Simulation summary

Ni2H (10-11) surface (P-3m1, trigonal), film 9.6 angstroms in thickness
functional: MVS
density of states N(E) averaged over approximately EF ± 0.2 eV: 1.348 states/eV per atom
spin polarisation in the vicinity of the Fermi level: -77.50 %
largest local magnetic moment (spin contribution): 0.770 μ_B

CrTa4, (100)-oriented film, ~7 Å slab cut parallel to {210} of the cubic parent structure, with V occupying the outermost Ta sites
functional: SCAN+rVV10
density of states N(E) averaged over approximately EF ± 0.2 eV: 1.020 states/eV per atom
spin polarisation in the vicinity of the Fermi level: -11.30 %

Au2Pd3Sn2 (C2/m), (001) surface, 19.6 Å film
functional: OFR2
density of states N(E) averaged over approximately EF ± 0.2 eV: 0.400 states/eV per atom

ordered Mg2In2.5Ga0.5 (001) surface (P-1, triclinic), film 13.5 angstroms in thickness
functional: PBEsol
remark: doubtful
density of states N(E) averaged over approximately EF ± 0.2 eV: 0.391 states/eV per atom

SrMg2PtIn (I4mm)
functional: PBEsol
density of states N(E) averaged over approximately EF ± 0.2 eV: 0.532 states/eV per atom

InCuY (10-10) surface (P-62m, hexagonal), film 12.9 angstroms in thickness
functional: r²SCAN
density of states N(E) averaged over approximately EF ± 0.2 eV: 0.675 states/eV per atom

Nb2Se (P4/nmm, tetragonal), 2D form, 2L
functional: rev-vdW-DF2
density of states N(E) averaged over approximately EF ± 0.2 eV: 0.660 states/eV per atom

Sc2SiTe (10-10) surface (R-3m, rhombohedral), film 6.8 angstroms in thickness
functional: PBEsol
density of states N(E) averaged over approximately EF ± 0.2 eV: 0.878 states/eV per atom

AlZnCa (100) surface (Imm2, orthorhombic), film 4.5 angstroms in thickness
functional: r2SCAN+D4
remark: doubtful
density of states N(E) averaged over approximately EF ± 0.2 eV: 0.564 states/eV per atom

ZrAu2Ga (Fm-3m), (110) surface, 4.6 Å film
functional: HISS
density of states N(E) averaged over approximately EF ± 0.2 eV: 0.551 states/eV per atom

Ru2IrO6, (0001) film, about 8 Å thick ({111} on the underlying cubic axes)
functional: rVV10
density of states N(E) averaged over approximately EF ± 0.2 eV: 0.371 states/eV per atom

Ga4Rh (001) surface (P-421c, tetragonal), film 6.5 angstroms in thickness
functional: r²SCAN
density of states N(E) averaged over approximately EF ± 0.2 eV: 0.475 states/eV per atom

GaPu3 (111) surface (Pm-3m, cubic), film 10.3 angstroms in thickness
functional: PBEsol
remark: not the ground state
density of states N(E) averaged over approximately EF ± 0.2 eV: 3.752 states/eV per atom
spin polarisation in the vicinity of the Fermi level: 73.27 %

Sn4AgSe5 (110) surface (I4/m, tetragonal), film 13.0 angstroms in thickness
functional: r²SCAN
density of states N(E) averaged over approximately EF ± 0.2 eV: 0.327 states/eV per atom

TiZr2Si2 (100) surface (P4/mbm, tetragonal), film 13.6 angstroms in thickness
functional: HISS
density of states N(E) averaged over approximately EF ± 0.2 eV: 0.587 states/eV per atom

GaPdMg (100) surface (I4mm, tetragonal), film 4.9 angstroms in thickness
functional: WC
remark: doubtful
density of states N(E) averaged over approximately EF ± 0.2 eV: 0.460 states/eV per atom

AlTi4 (Imma, orthorhombic)
functional: HSE06
density of states N(E) averaged over approximately EF ± 0.2 eV: 0.627 states/eV per atom

ScSbSe (P4/nmm, tetragonal)
functional: LDA
density of states N(E) averaged over approximately EF ± 0.2 eV: 0.455 states/eV per atom

CuPd2Pt (001) surface (Cmcm, orthorhombic), film 9.6 angstroms in thickness
functional: PBEsol
remark: doubtful
density of states N(E) averaged over approximately EF ± 0.2 eV: 1.440 states/eV per atom

HfRh2Al5 (I4/mmm), (100) surface, 4.1 Å film
functional: PBEsol
density of states N(E) averaged over approximately EF ± 0.2 eV: 0.817 states/eV per atom

ZrIrAs (Imm2), (100) surface, 6.2 Å film
functional: r2SCAN+rVV10
density of states N(E) averaged over approximately EF ± 0.2 eV: 0.426 states/eV per atom

CuHf3C (110) surface (Cmcm, orthorhombic), film 9.5 angstroms in thickness
functional: r²SCAN
density of states N(E) averaged over approximately EF ± 0.2 eV: 0.674 states/eV per atom

Al3PtRhRu (010) surface (Amm2, orthorhombic), film 4.2 angstroms in thickness
functional: HSE06
density of states N(E) averaged over approximately EF ± 0.2 eV: 0.419 states/eV per atom

TiYF6 (Fm-3m, cubic)
functional: r²SCAN
remark: doubtful: the run may have ended in a false, metastable or unconverged electronic or spin state
density of states N(E) averaged over approximately EF ± 0.2 eV: 0.930 states/eV per atom

Sn2Au3Sb, (110)-oriented film, ~13 Å thick, indexed on the ordered crystal's axes, outermost Sn replaced by In
functional: r²SCAN
density of states N(E) averaged over approximately EF ± 0.2 eV: 0.373 states/eV per atom

Al2Nb3 (100) surface (P4/mbm, tetragonal), film 17.4 angstroms in thickness
functional: mBEEF
density of states N(E) averaged over approximately EF ± 0.2 eV: 0.603 states/eV per atom

ordered InAs0.5Sb0.5 (100) surface (P4/nmm, tetragonal), film 8.5 angstroms in thickness
functional: r²SCAN
remark: doubtful
density of states N(E) averaged over approximately EF ± 0.2 eV: 0.346 states/eV per atom

V2NbC (010) surface (Cmcm, orthorhombic), film 13.2 angstroms in thickness
functional: PBEsol
density of states N(E) averaged over approximately EF ± 0.2 eV: 0.777 states/eV per atom

CuIr (101) surface (P4/nmm, tetragonal), film 10.1 angstroms in thickness
functional: HSE06
density of states N(E) averaged over approximately EF ± 0.2 eV: 0.569 states/eV per atom

InGa3AsSb3 (R3m)
functional: r2SCAN+D3(BJ)-ATM
density of states N(E) averaged over approximately EF ± 0.2 eV: 0.041 states/eV per atom

FeMnCaSi2 (100) surface (I-4m2, tetragonal), film 5.8 angstroms in thickness
functional: HSE06
density of states N(E) averaged over approximately EF ± 0.2 eV: 0.308 states/eV per atom
spin polarisation in the vicinity of the Fermi level: 3.38 %
largest local magnetic moment (spin contribution): 3.798 μ_B

NbFeGe (Pnma), (010) surface, 3.8 Å film
functional: r²SCAN
density of states N(E) averaged over approximately EF ± 0.2 eV: 0.750 states/eV per atom